DFT results

Calculations on the recoil ejection of Br from the surface of clean Al(111) surface after addition of 4.8 Br/nm² (kick along the outward normal to the Br atom, which has 1 Br-Al bond to the surface and is outermost, 0.83 nm² cell at 0 K) with r²SCAN yield a bond length d_Br–Al to the substrate before the impulse of 2.30 Å, a q$_{Bader}$ of the kicked Br (before the kick) of -0.77 e and a pre-recoil average Bader net charge of the aluminum atoms bonded to it of 1.98 e. With PBE0-D3(BJ) on r²SCAN+rVV10 geometries, we obtain for the reaction Si-O + NH3 → Si-NH2 + H-O of one molecule with one Si-O bond in La$_{2}$Si$_{2}$O$_{7}$ (amorphous) (at one 1.63 Å bond picked for a low transition state, with the attacked Si bonded to 4 O, and the leaving O to 1 Si and 2 La at angles of 100° and 130° to the bond) (remark: barely checked against measurements; a learned potential made the glass; other bonds change too; probably about 0.2 eV too low, to judge by coupled cluster on molecules; the search is unsure in glasses with a metal; the highest of 3 saddles; includes a lasting rearrangement of the glass) a TS energy (relative to the isolated molecule and bare glass) of 0.48 eV. With r²SCAN, we obtain for Mg at the Σ11 (113)[1-10] symmetric tilt grain boundary in bcc Mo (one solute atom per 0.99 nm²) (remark: only its sign was checked against measurements) a free-surface minus interface segregation energy per solute atom (Rice-Wang, negative = embrittling), with the solute at its as-cleaved surface site of -0.53 eV and a change in ideal work of separation per area, solute remaining where cleavage leaves it of -0.09 J/m². With r²SCAN+rVV10, we obtain for a short-circuited capacitor of tetragonal P4mm KNbO$_{3}$(001) with VN(001) electrodes (16 cation planes thick, ending in NbO2 below and KO above, rock-salt VN strained to fit the film, started as one domain, polarized toward the top interface, polarity named as it started, planes counted from the interface that the polarization points away from) (remark: not checked against measurements; the film split into two opposed domains, so its polarization and field are only means) an out-of-plane polar off-centering of cations relative to anions in cation plane 1 of 0.27 Å, an out-of-plane polar off-centering of cations relative to anions in cation plane 2 of 0.15 Å, an out-of-plane polar off-centering of cations relative to anions in cation plane 3 of 0.19 Å, an out-of-plane polar off-centering of cations relative to anions in cation plane 4 of 0.10 Å, an out-of-plane polar off-centering of cations relative to anions in cation plane 5 of 0.13 Å and an out-of-plane polar off-centering of cations relative to anions in cation plane 6 of 0.07 Å. With r²SCAN ΔSCF on r²SCAN+rVV10 geometries, we obtain for a surface Si atom (bonded to 4 Ti and Si, and to C of the adsorbate; level with the adsorbate-free surface's top heavy atom) beside intact adsorbed CF on clean (001) face of TiSi$_{2}$ in the C54 structure (coverage 0.64 per nm²) (remark: its lab check passed, but had no case like this; the thin slab distorts; the surface is metastable, as it has a lower form; at best metastable, as a reacted form is lower) a Si 2p3/2 BE (vs. E$_{F}$, one-point calibration to experiment) of 99.33 eV, a XPS chemical shift of Si 2p3/2 from the substrate component of 0.35 eV, an initial-state component of the Si 2p3/2 binding energy shift with respect to the substrate line of 0.29 eV and a relaxation contribution to the Si 2p3/2 chemical shift with respect to the substrate peak of 0.06 eV. With TASK, we obtain for Al_Ga point defect close to the interface of amorphous HfO$_{2}$ on amorphous InGaZnO$_{4}$ (2.9 Å into the amorphous InGaZnO4 from interface 1) (remark: one site in one model; shallow levels aren't counted) a preferred charge state for a Fermi level at the valence band top of amorphous InGaZnO$_{4}$ of 1 e and a defect charge state with the Fermi level at the conduction band edge of amorphous InGaZnO$_{4}$ of 0.00 e. Calculations on dissolved Be in ScAl in Pm-3m (rich limits set by the pure elements or spontaneous vacancies, ignoring other compounds) with r²SCAN (remark: this method missed its lab check; may not be converged with the cell's size; this route is in doubt) yield an equilibrium E$_{a}$ for Sc-vacancy-assisted diffusion from the ground-state site, Sc-rich of 4.65 eV and an equilibrium activation energy Q for diffusion via Sc vacancies in the Al-rich limit, measured from its lowest-energy site of 1.74 eV. With PBEsol, we obtain for Re_1 on Hf(0001) (remark: the same calculation in r2SCAN+rVV10 missed its lab check on metal adatoms) an energy of adsorption from the free atom (negative for stable adsorption) of -6.929 eV. With RPBE//r²SCAN+rVV10, we obtain for the etch step (*NH)SiF3 + HCl(g) → *NH2 + SiClF3(g) (HCl breaking the last Si-N back bond) on α-cristobalite SiO$_{2}$(101) at a single-silanol coverage of 4.9 groups/nm² (1.63 nm² cell) (remark: r2SCAN+rVV10 missed its lab check on barriers; a higher saddle may lie on the way; the reference surface relaxed to a lower form; the saddle covers only a later part of the step; the saddle covers only part of the step) a reverse activation barrier with respect to the adsorbed final state of 0.11 eV. Calculations on Si–Ge bond oxidation in SiH(GeH$_{3}$)(OH)-GeH$_{3}$ (SiGe cluster model) by aqueous H$_{2}$SO$_{5}$ (3 further explicit waters, etchant at 1 mol/L, its parts already together, multistep oxidation) with ωB97M-V/SMD//B3LYP-D4 (remark: this method missed its lab check) yield an E$_{el}$(reactant complex) − E$_{el}$(separated reactants) of -44.0 kJ/mol, an electronic energy change from the isolated reactants to the first TS (silicon–oxygen bond formation and hydrogen transfer) of 15.1 kJ/mol, an electronic energy ΔE of the first intermediate (an adduct) with the separated reactants as zero of 2.7 kJ/mol, a ΔE$_{elec}$ of the H-transfer transition state TS2 vs. separated reactants of 5.5 kJ/mol, an electronic energy of the addition intermediate Int2 relative to the separated-reactant asymptote of -4.3 kJ/mol and a ΔE$_{el}$(separated reactants → product complex) of -512.4 kJ/mol. Calculations on an O atom (bonded to 2 In and 1 Zn; 3.59 Å from the defect) at an O vacancy with one H 4.1 Å away (charge +1; as H on metal; the missing O was bonded to 2 Ga and 1 Zn; the metals nearest to the vacant site are Zn at 2.0 Å, Ga at 2.5 Å, Ga at 3.3 Å, In at 3.6 Å and In at 3.7 Å) in a-InGaZnO$_{4}$ (low density, 4.75 g/cc) with r²SCAN (remark: such values missed their lab check; a learned potential made the glass; includes a lasting rearrangement of the glass) yield a ¹⁷O C_Q of 5.49 MHz and an asymmetry parameter of the nuclear quadrupole interaction of 0.57. Calculations on the activated complex in the gas-phase abstraction reaction of Ta(CH$_{3}$)$_{3}$Cl$_{2}$ with atomic chlorine that yields Ta(CH$_{2}$)(CH$_{3}$)$_{2}$Cl$_{2}$ and HCl (doublet path) with ωB97X-D3(BJ) yield a breaking C–H bond length of 1.35 Å, a Mayer bond order for the C-H bond being cleaved of 0.44, an interatomic distance R(Cl-H) of the incipient bond of 1.50 Å and a Mayer bond order between the bond-forming Cl and H atoms of 0.53. With PBEsol on r²SCAN geometries, we obtain for a substitutional Ir impurity at the Ti site in titanium carbosilicide in P6$_{3}$/mmc (the lowest of the inequivalent sites) (remark: not checked against measurements) a dissolution energy of Ir with elemental bulk Ir and Ti as reference states of 2.17 eV. With rev-vdW-DF2, we obtain for B absorbed interstitially just beneath the TiSi(210) surface with Si/Ti termination (axes b < c < a, 1.0 B atoms/nm², most stable site up to 2.15 Å deep) (remark: run without spin, though it may be magnetic; a host atom moved far off its site) a signed vertical distance of B above the clean slab's top atoms of -1.27 Å, a shortest B–Si distance of 2.04 Å, a shortest B–Ti distance of 2.31 Å and a Bader effective charge of B of -1.61 e. With HSE06 on r²SCAN geometries, we obtain for a Ga atom (bonded to 4 O; 2.38 Å from the defect) at interstitial H (charge +1; as a hydroxyl; nearest metals Zn at 2.4 Å, Ga at 2.4 Å, In at 2.4 Å, In at 2.5 Å and Zn at 2.6 Å) in amorphous In-Ga-Zn oxide (In:Ga:Zn = 5:1:3) (remark: such values missed their lab check; a learned potential made the glass) a NQCC C_Q for Ga-71 of -8.4 MHz. Calculations on the Si vacancy near the interface of a SiO$_{2}$ layer on 4H-SiC(11-20) (6.8 Å into the 4H-SiC from interface 1, at a site bonded to 4 C) with HSE06 (remark: one site in one model; this method missed its lab check) yield a spacing of the (q/q−1) and (q+1/q) charge transition levels, U_eff = ε(q/q−1) − ε(q+1/q), at q = -2 of 0.36 eV and a spacing of the (q/q−1) and (q+1/q) charge transition levels, U_eff = ε(q/q−1) − ε(q+1/q), at q = -3 of 0.47 eV. Calculations on a defect pair of a substitutional Ge impurity at the Zr site and a substitutional Si impurity at the Zr site in baddeleyite (zirconium(IV) oxide) (charge -2, C1 symmetry, local vibrational mode: the 2nd highest of 3) with HSE06 at r²SCAN's lattice (remark: its lab check passed, but had no case like this; the structure may be metastable in r2SCAN) yield a harm. freq. of 921 cm^-1. With LAK with a full core hole on r²SCAN geometries, we obtain for an O atom (neighbours Ga at 2.09 Å (which has 5 O), In at 2.13 Å (5 O), In at 2.25 Å (5 O), In at 2.51 Å (6 O)) in amorphous In-Ga oxide (In:Ga = 1:1) (defect-free, quenched sample 8, 1 eV broadening, energy scale calibrated to ZnO's measured peak) (remark: not checked against measurements; a learned potential made the glass) an O K-edge XAS peak cross-section (1st of 2 peaks) of 0.99 Mb and a maximum cross-section σ$_{max}$ of O K-edge absorption peak 2 of 2 of 0.61 Mb. With r²SCAN on HSE06 geometries, we obtain for a defect pair of a substitutional Ga impurity at the Al site and a substitutional Hf impurity at the Al site in theta-aluminum(III) oxide (charge 0, spin 1/2, on the Al site with 4 O at a mean 1.77 Å and the Al site with 6 O at a mean 1.93 Å, about C1 symmetry, nucleus: Hf with 6 O at 2.02 to 2.25 Å, part of the defect and with the most spin) (remark: hardly checked against measurements for such a metal; this charge is never the stable one; the orbital term is left out, and may be large; the isotropic part lacks core polarization) an A$_{iso}$(¹⁷⁷Hf) of 205 MHz and an axial part (A∥ − A$_{iso}$)/2 of the ¹⁷⁷Hf hyperfine tensor of 7.73 MHz. With PBEsol on rescaled r²SCAN geometries, we obtain for a self-supporting film (orientation (101), thickness 0.36 nm) of Ru$_{2}$Al$_{3}$ in I4/mmm (6 atomic layers, both faces Al-terminated and cut 0.58 Å above the next Al layer) (remark: this method missed its lab check on elements' work functions; partly reconstructed from the ideal cut) a work function Φ of 3.77 eV. Calculations on Rh(Me-amd)(CO)2 adsorbed on Rh(111) precovered with 15.9 Zn per nm² (1.57 nm² cell, Me-amd: N,N'-dimethylacetamidinate) with rev-vdW-DF2 yield a shortest Rh–Zn bond length between adsorbate and surface of 2.63 Å, a shortest N–Zn bond length between adsorbate and surface of 2.18 Å, a r$_{max}$(Rh–N), adsorbate-internal bonds of 2.21 Å, a r$_{max}$(C–N), adsorbate-internal bonds of 1.47 Å, an adsorbate C–C bond length of 1.50 Å and a r$_{max}$(Rh–C), adsorbate-internal bonds of 1.91 Å. Calculations on H diffusion along the Σ5 (001) twist grain boundary in fcc Ir with PBEsol (remark: the same calculation in r2SCAN missed its lab check) yield an interstitial H migration energy along [310] of 0.42 eV and an interstitial H migration energy along [-130] of 0.41 eV. Calculations on a C atom (in C6H16NSi; bonded to H, N and 2 C; one of 2 alike) of reacted SiH3(NiPr2) (split into C6H16NSi (on Cu) and H (on Cu)) on clean (100) surface of copper (coverage 0.99 per nm²) with r²SCAN ΔSCF on r²SCAN+rVV10 geometries (remark: not checked against measurements; other products may be lower; the hole is probably overscreened in this small cell) yield a core-level C 1s binding-energy shift (relative to C bonded to H, N and 2 C in gaseous SiH3(NiPr2), after adding the adsorbate-free surface's work function) of -1.21 eV and a final-state (screening) part of the C 1s shift (relative to C bonded to H, N and 2 C in gaseous SiH3(NiPr2), after adding the adsorbate-free surface's work function) of -1.80 eV. Calculations on a C atom (in C2H6In; bonded to 3 H and In; one of 2 alike) of the adsorbed product of the step N-H* + InMe3 → N-InMe2* + CH4 on Si(100)-(2×1), with one NH2 and one H on each dimer, and every NH2 on the same side of the row (coverage 0.85 per nm²) with r²SCAN+rVV10 (remark: the product may have lower forms) yield a C–H bond length of 1.09 Å, a C–In bond length of 2.17 Å and a Δz above the uppermost heavy atom of the adsorbate-free surface of 2.4 Å. Calculations on an H atom (neighbours Zn at 1.63 Å (which has 3 O), Zn at 1.77 Å (4 O); nearest O at 2.57 and 2.66 Å) at an O vacancy holding two H (charge 0; as two H on metals; the missing O was bonded to 4 Zn; nearest metals Zn at 2.0 Å, Zn at 2.1 Å, Zn at 2.4 Å, Zn at 2.8 Å and Zn at 2.9 Å) in amorphous Ga-Zn oxide (Ga:Zn = 1:5) with HSE06 on r²SCAN geometries (remark: such values missed their lab check, which had only other elements; a learned potential made the glass; includes a lasting rearrangement of the glass; the sign means little, as η is near 1) yield a ²H quadrupolar coupling constant (C_Q) of 0.046 MHz and an asymmetry parameter of the nuclear quadrupole interaction of 0.91. Calculations on a Zn atom (bonded to 4 O at 1.94 to 2.03 Å) in a-InGaZnO (In:Ga:Zn = 10:1:1) (defect-free, quenched sample 5) with LAK on r²SCAN geometries (remark: such values missed their lab check; a learned potential made the glass) yield a C_Q(⁶⁷Zn) of 19.6 MHz. With HSE06, we obtain for Pd on Zn's site in wurtzite ZnO in P63mc (charge -1, spin 1/2, about Cs symmetry, nucleus: Zn with 4 O at 1.97 to 1.98 Å, 5.05 Å from the atom with the most spin) a ⁶⁷Zn quadrupolar coupling constant C$_{Q}$ of 1.27 MHz, a nuclear quadrupole coupling asymmetry η of 0.23, an integrated spin magnetization in the atom's Voronoi volume of 0.002 electrons, an integrated s spin density inside the atomic PAW sphere of 0.001 electrons and a N$_{p}$↑ − N$_{p}$↓ in the atom's PAW sphere of 0.001 electrons. With r²SCAN, we obtain for a defect pair of a substitutional Sc impurity at the Ga site and a native N interstitial in wurtzite gallium mononitride (net spin 1 μB at charge 0 and 0 μB at charge -1) (remark: such values missed their lab check) a free-to-bound emission linewidth at 0 K (hole capture in charge state -1) of 0.39 eV. Calculations on the gas-phase ion-pair formation e⁻ + Sb(tBu)Cl2 → Sb(tBu)Cl⁺ + Cl⁻ + e⁻ with PBE0-D3(BJ)//ωB97X-D3(BJ) (remark: not checked against measurements) yield a thermochemical threshold E$_{th}$(0 K) of 7.55 eV. With HSE06, we obtain for a substitutional Re impurity at the Al site in wurtzite aluminium nitride in P6$_{3}$mc (net spin 1 μB at charge +3 and 2 μB at charge +2) (remark: such barriers missed their lab check, and real ones can be far lower) a classical hole capture barrier at charge +2 from the configuration coordinate diagram of 0.01 eV and a nonradiative hole capture barrier in the Marcus approximation, charge state +2 before capture of 0.01 eV. Calculations on a Si₂Ge-back-bonded Ge dangling bond near the interface of SiO$_{2}$ with strain-free Si$_{0.5}$Ge$_{0.5}$(001) (1.4 Å into the Si0.5Ge0.5 from interface 1, total charge 0, reaction: Ge• + HF → Ge-F + H) with HSE06 (remark: one path at one site in one model; the released atom ends up bonded, not free; not checked against measurements) yield a forward energy barrier of 1.80 eV, a backward barrier of 1.15 eV and an energy change of the reaction (products minus reactants) of 0.65 eV. With r²SCAN, we obtain for an O atom (of a hydroxyl; neighbours In at 2.16 Å (which has 5 O), In at 2.36 Å (7 O), In at 2.47 Å (6 O); H at 0.979 Å; 0.98 Å from the defect) at interstitial H (charge +1; as a hydroxyl; nearest metals In at 2.7 Å, In at 2.7 Å, In at 2.8 Å, In at 2.9 Å and In at 3.0 Å) in amorphous In-Ga oxide (In:Ga = 3:1) (remark: not checked against measurements; a learned potential made the glass; includes a lasting rearrangement of the glass; without the cell's charged background, about 0.2 eV higher per unit of positive charge; with the core hole its sign may differ) an initial-state O 1s core-level binding energy shift relative to the O average in the defect-free film of 0.75 eV and an initial-state oxygen 1s core-electron binding energy minus that of the same atom without the defect of 0.88 eV.